Task: estimate the r2SCAN+rVV10 result for AgGa4Te7 [Pmn21].
Answer: mean electron effective mass 0.68 m_e

Task: estimate the r2SCAN result for K2Cu3RhF12 [C2].
Answer: mean electron effective mass 8.20 m_e

Task: estimate the r2SCAN+rVV10 result for RaSrBiI [R3m, rhombohedral].
Answer: mean electron effective mass 0.41 m_e

Task: estimate the r2SCAN+U result for ScTiO3 [R-3, rhombohedral].
Answer: mean electron effective mass 4.90 m_e